DFT results

Compound & Symmetry & Case & Method & Upper cut-off frequency enclosing 50% of the integrated spectral thermal conductivity κ(ω) [cm-1] & Upper cut-off frequency enclosing 90% of the integrated spectral thermal conductivity κ(ω) [cm-1] \\
\hline
Al2Mg2N4Sr & Cm & at 600 K & DFT (r2SCAN) & 102 & 398 \\